| crystal | symmetry | system | method | remark | result |
|---|---|---|---|---|---|
| a-InGaO (In:Ga = 1:5) | - | Ga atom (bonded to 5 O; 3.74 Å from the defect) at interstitial H (charge -1; as a hydroxyl; nearest metals Ga at 2.6 Å, In at 2.7 Å, Ga at 2.8 Å, Ga at 2.9 Å and Ga at 3.2 Å) | LAK on r2SCAN geometries | such values missed their lab check; a learned potential made the glass; metals trap two of the electrons, and in HSE06 such forms are almost never as stable as charge +1; includes a lasting rearrangement of the glass | ⁷¹Ga quadrupole coupling constant (C_Q) 15.7 MHz |
| ordered Hf₀.₅Zr₀.₅O₂ | Pc | N interstitial defect, spin state with total moment 0 μB for defect charge +5 and 1 μB for defect charge +4, metastable form of the defect at charge +4 | HISS | one charge is never the lowest (negative U); an unsure charge correction; the carrier changes its orbital on the way; one vibration describes it poorly; a lower structure may be missing; from an extrapolated curve; such barriers missed their lab check, and real ones can be far lower | classical thermal barrier for electron capture from the 1D configuration-coordinate model, starting charge state +5 0.01 eV |
| aqueous oxidation of the Si-Ge bond of SiH2-Ge on an edge of a ten-atom cage cut from silicon and capped with H, as on a (100) face, with Si elsewhere (a cluster model of SiGe) by peracetic acid | - | 3 additional explicit water molecules, 1 M etchant, single-step oxidation | ωB97M-V/SMD//B3LYP-D4 | this method missed its lab check | relative Gibbs energy of the pre-reactive complex (25 °C, separated reactants as zero) 22.1 kJ mol⁻¹; ΔG of the product complex vs. separated reactants (25 °C) -380.3 kJ mol⁻¹ |
| bare Ru(0001) | - | F atom (bonded to Ti, and to Ru of the surface; F-Ti 1.93 Å, F-surface Ru 2.19 Å; one of 2 alike) of intact adsorbed TiF4, coverage 0.99 per nm² | PBEsol ΔSCF on r2SCAN+rVV10 geometries | not checked against measurements | ΔBE(F 1s) vs. F bonded to Ti in TiF₄(g) (adsorbate-free surface work function Φ added) -3.88 eV |
| amorphous In-Ga oxide (In:Ga = 1:1) | - | O atom (bonded to 4 In; 2.83 Å from the defect) at an O vacancy with one H 2.6 Å away (charge -1; as H on metal; the missing O was bonded to 2 In and 1 Ga; the metals nearest to the vacant site are Ga at 1.6 Å, In at 1.9 Å, In at 2.0 Å, Ga at 3.6 Å and In at 3.7 Å) | HSE06 on r2SCAN geometries | such values missed their lab check; a learned potential made the glass; metals trap two of the electrons, and in HSE06 such forms are almost never as stable as charge +1 | ¹⁷O quadrupole coupling C_Q (eQV_zz/h) 2.87 MHz |
| baddeleyite (ZrO₂) | - | Pd-on-Zr substitution, charge +2, spin 1, about C1 symmetry, nucleus: Zr with 7 O at 2.03 to 2.33 Å, 2.33 Å from the atom with the most spin | HSE | a lower, rearranged state exists | Voronoi atomic spin population ρ -0.021 electrons; integrated s spin density inside the atomic PAW sphere -0.004 electrons; PAW-sphere p spin population of the atom -0.001 electrons; Nd↑ − Nd↓ in the atom's PAW sphere -0.015 electrons |
| Lu₇Pd₂Te₂ | Imm2 | r²SCAN geometry, a < c < b setting | PBEsol + Boltzmann transport with a constant relaxation time | the same calculation in r2SCAN missed its lab check on Hall coefficients for a constant mean free path; so anisotropic that a polycrystal's value can lie far from the mean | normal Hall coefficient at 295 K (low field along a, negative for n-type conduction) -4.67 ×10⁻¹⁰ m³/C; low-field Hall coefficient R0 for H ∥ b at T = 295 K -2.12 ×10⁻¹⁰ m³/C; low-field ordinary Hall coefficient RH at 295 K for B ∥ c -6.05 ×10⁻¹⁰ m³/C; direction-averaged ordinary low-field Hall coefficient RH at 295 K (negative for electrons) -4.28 ×10⁻¹⁰ m³/C |
| 4H-SiC | - | F interstitial defect adjacent to a Mg-on-Si substitution, h configuration on the Si sublattice, M(q = -1) = 0 μ_B, M(q = -2) = 1 μ_B, with the q = -1 state metastable | HSE | a lower electronic state was found; one charge is never the lowest (negative U); one vibration describes it poorly; such values missed their lab check | SHR in charge state -1, from the geometry of charge state -2 40; effective phonon frequency ħΩ for charge state -1 in the -1/-2 configuration coordinate diagram 40 meV; effective phonon frequency ħΩ for charge state -2 in the -1/-2 configuration coordinate diagram 47 meV |
| low-cristobalite SiO₂(101) (single-silanol coverage: 4.9 nm⁻²) | - | band of the antisymmetric Hf-O stretch of OH bonded to Hf (mixed with the bend of OH bonded to Hf; one mode per cell) at the reacting site before the step O-Hf(C5H5)(OH)2* + H2O → O-Hf(OH)3* + CpH (earlier: HfCp(NMe2)3 binds at O-H and loses NMe2 as HNMe2, then H2O replaces the grafted group's NMe2 with OH, releasing HNMe2 (twice)), 1.6 nm² supercell | GGA-PBEsol | not checked against measurements | IR intensity per cell with the field normal to the surface 1.1 km/mol |
| amorphous Zr₄₁Si₁₁N₄₈ with one Zr atom replaced by Si | - | arithmetic mean over sites | PBEsol on r2SCAN geometries | not checked against measurements; a learned potential made the glass | substitution energy with bulk Si and bulk Zr as reference states 2.23 eV |
| (0001) face of GaN with three quarters of its outermost gallium atoms bound to NH₂ and the remainder to NH₃ | - | C atom (in C2H3O2, which has no bond to the surface; bonded to 2 O and C) of reacted acetic acid (split into C2H3O2 (with no bond to the surface) and H (on N)), at a coverage of 0.95/nm² | PBEsol ΔSCF on r2SCAN+rVV10 geometries | not checked against measurements; the slab has an unscreened polarization field; other products may be lower | C 1s core-level shift (CLS) from the line of C with bonds to 2 O and to C in gas-phase AcOH -3.43 eV |
| solid Cr(C7H5F3)(CO)3 (C7H5F3 has SMILES FC(F)(F)c1ccccc1) | - | molecular crystal, sp. gr. P21/c, Z(primitive) = 4 | rev-vdW-DF2 | this method missed its lab check on differences between like compounds; melting and decomposition are ignored; this method overstates metal-organics' vapor pressures, on average over tenfold; a free molecule wasn't fully relaxed; a very soft mode may overstate the entropy and pressure; this functional's sublimation energies depend on the pseudopotentials | base-10 logarithm of the vapor pressure in Pa at 25 °C 0.1; base-10 logarithm of the vapor pressure in Pa at 75 °C 2.5; base-10 logarithm of the vapor pressure in Pa at 125 °C 4.3; T_sub at a vapor pressure of 1 Torr 339 K |